Computed values

Formula	Space group	Case	Theory	Remark	Result
Si vacancy near the interface of an Al2O3 layer on 4H-SiC(0001)	-	3.3 Å from interface 1 toward the 4H-SiC bulk, Si face (0001) of 4H-SiC in contact with Al2O3, C-coordinated site, CN = 4	HSE06	one site in one model; shallow levels aren't counted; the defect moves or rebonds away from this site	stable charge with the Fermi level at the VBM of 4H-SiC 2 e; stable charge with the Fermi level at the CBM of 4H-SiC -3 e
first intermediate of Sn–O bond scission in Sn(OH)3-OSn(OH)3 (SnO2 cluster model) by H3PO4 in water	-	1 further explicit water, etchant at 1 mol/L, a path on which the metal first binds the new group; at this point: with the bond whole and a new group other than water on the metal	ωB97M-V/SMD//B3LYP-D4	-	Sn-O Wiberg bond order (bond to the leaving group) 0.68; intrinsic atomic orbital charge on the central Sn 1.98 e; intrinsic atomic orbital charge on the leaving O -1.04 e
a-InGaZnO (In:Ga:Zn = 1:1:2)	-	O atom (bonded to 3 In and 1 Zn; 2.69 Å from the defect) at interstitial H (charge -1; as H on metal; nearest metals Ga at 1.7 Å, In at 1.9 Å, Zn at 2.8 Å, Zn at 2.9 Å and Zn at 3.2 Å)	LAK on r2SCAN geometries	such values missed their lab check; a learned potential made the glass; usually not the lowest form at this charge	quadrupole coupling C_Q of ¹⁷O -2.29 MHz
uncovered (110) face of molybdenum	-	surface Mo atom (bonded to 10 Mo, and to Ti of the adsorbate; level with the adsorbate-free surface's top heavy atom; one of 2 alike) beside the adsorbed product of the step Ti(NMe2)3* → Ti(NMe2)2* + NMe2* (earlier: Ti(NMe2)4 dissociates at its bond to NMe2), at a coverage of 0.89/nm²	r2SCAN ΔSCF on r2SCAN+rVV10 geometries	its lab check passed, but had no case like this; the product may have lower forms	core-level Mo 3d5/2 binding energy (from the Fermi level, calibrated to one measured line) 227.47 eV; core-level Mo 3d5/2 binding-energy shift (relative to the substrate's own line) -0.42 eV; initial-state part of the Mo 3d5/2 shift (relative to the substrate's own line) -0.39 eV; final-state (screening) part of the Mo 3d5/2 shift (relative to the substrate's own line) -0.03 eV
SnAu	P63/mmc	NiAs-type crystal, [2-1-10] shear loading on (0001), cell otherwise free to relax	r2SCAN	-	true shear stress (at 1.4% shear strain) 0.39 GPa; true shear stress (at 3.5% shear strain) 0.94 GPa; true shear stress (at 7% shear strain) 1.77 GPa; true shear stress (at 10.5% shear strain) 2.57 GPa; true shear stress (at 14% shear strain) 3.22 GPa
reaction Ir(C2H4)2(acac)(g) → Ir(s) + 13/4 C2H4(g) + 2 CO(g) + 1/2 CH4(g)	-	acac: acetylacetonate	RPBE//rev-vdW-DF2	this method missed its lab check, putting depositions too far uphill	electronic reaction energy 1.65 eV; reaction free energy with each gas at 1 bar (200 °C) -2.30 eV; reaction free energy with each gas at 1 bar (300 °C) -3.04 eV; reaction free energy with each gas at 1 bar (400 °C) -3.77 eV
Ga2O3 in the amorphous state	-	Ga atom (bonded to 4 O; 2.66 Å from the defect) at interstitial H (charge -1; as a hydroxyl; nearest metals Ga at 2.4 Å, Ga at 2.5 Å, Ga at 2.7 Å, Ga at 2.7 Å and Ga at 2.8 Å)	r2SCAN	not checked against measurements; a learned potential made the glass; metals trap two of the electrons; without the cell's charged background, about 0.2 eV higher per unit of positive charge; with the core hole its sign may differ	initial-state Ga 1s binding-energy shift (relative to its element's mean in the defect-free film) 0.25 eV; initial-state Ga 1s binding-energy shift (relative to the same atom without the defect) 0.14 eV
Ti at the Σ13 (510)[001] symmetric tilt grain boundary in fcc Al	-	most open Al substitutional site, solute coverage 1/1.22 nm⁻²	r2SCAN	this method missed its lab check; may depend on the cell's size	segregation energy from a substitutional site in bulk Al (negative if bound) 0.53 eV
Ru(CO)5 adsorbed on Al-terminated RuAl(100) precovered with 14.9 Al per nm²	-	1.61 nm² cell	rev-vdW-DF2	this method missed its lab check on clean surfaces; an adsorbed state may be short-lived; the layer is metastable	adsorption energy (negative if bound) -2.40 eV; change in adsorption energy from the clean surface (positive if weaker) -0.22 eV
a-InGaZnO (In:Ga:Zn = 5:1:3)	-	In atom (bonded to 5 O; 3.91 Å from the defect) at an O vacancy (charge 0; the missing O was bonded to 2 In and 2 Zn; nearest metals Zn at 1.6 Å, Zn at 1.7 Å, In at 2.0 Å, In at 2.3 Å and Ga at 3.3 Å)	HSE06 on r2SCAN geometries	such values missed their lab check, which had only other elements; a learned potential made the glass; the structure isn't a minimum in HSE06	quadrupole coupling C_Q of ¹¹⁵In 248 MHz
added boron atom in amorphous WN	-	avg. over cells, w/o ZPE	PBEsol on rescaled r2SCAN geometries	not checked against measurements; one hop may have a higher saddle; an unconverged hop may be higher; for H in metallic glasses such barriers are mostly above the measured ones; a learned potential made the glass	activation energy of permeation (per atom, from α-rhombohedral B) 1.88 eV
AlN	-	C_N-Be_Al associate, charge -1, spin 1/2, about C3v symmetry, nucleus: N with 4 Al at 1.88 to 1.93 Å, 3.02 Å from the atom with the most spin, mean of 3 alike	HSE06	-	isotropic ¹⁴N hyperfine coupling a 6.12 MHz; axial ¹⁴N hyperfine coupling b (A∥ = a + 2b) 1.69 MHz; quadrupole coupling eQVzz/h of ¹⁴N 0.08 MHz; net spin on the atom (in its Voronoi cell) 0.031 electrons; net s spin on the atom (in its PAW sphere) 0.002 electrons; net p spin on the atom (in its PAW sphere) 0.021 electrons
clean (110) face of GeO2 in the tetragonal rutile structure	-	etch step *GeCl2 + HCl(g) → *GeCl2-Cl + H (on 1 O) (HCl splitting its H-Cl bond; once the site has reacted with 2 HCl), cell area 1.07 nm²	RPBE//r2SCAN+rVV10	not checked against measurements; sensitive to the slab's thickness	activation barrier (from the adsorbed state) 0.99 eV; transition-state energy (relative to the separated reactants) 1.04 eV; overall barrier (largest rise from any state to a later one) 1.04 eV
amorphous SiOCN network in which 11% of the atoms are hydrogen (simulation cell Si40O40N18C10H14)	-	reaction Si-O + CH3OH → Si-OCH3 + H-O of one molecule with one Si-O bond, min. found across such bonds	r2SCAN on r2SCAN+rVV10 geometries	barely checked against measurements; the glass is a bond-switching model; probably about 0.2 eV too low, to judge by coupled cluster on molecules	transition-state energy (relative to the free gas and the empty glass) 0.39 eV
reaction Ru(CH2CHCHCH2)(PhEt)* → Ru(cyclo[C(CHCH3)CHCHCHCHCH])(CH2CHCHCH2)* + H* on Ru(0001) precovered with 7.5 CO per nm²	-	1.59 nm² cell, PhEt: ethylbenzene	RPBE//rev-vdW-DF2	an adsorbate's ring lies on the surface, and has nearly left its metal; an adsorbed state may be short-lived; the reactant is unbound in this method, so this means little	activation barrier from the adsorbed reactant 0.75 eV
second transition state in the aqueous cleavage of the Ge-Si bond of GeH(SiH3)2-SiH3 (a cluster model of SiGe) by F⁻ with NH4⁺	-	3 further explicit waters, etchant at 1 mol/L, its parts already together, direct path with no adduct; at this point: H transfer	B3LYP-D4/C-PCM	-	Ge-Si distance (bond to the leaving group) 4.191 Å; magnitude of the imaginary frequency 895 cm-1